Calculations on Sn4SeSTe2 in Pm with revPBE0 (remark: doubtful: it includes the strain energy of another functional's geometry) yield a ΔH_mix relative to Sn₂STe (Pmc21) and Sn₂SeTe (Pmc21) of 0.871 meV per atom.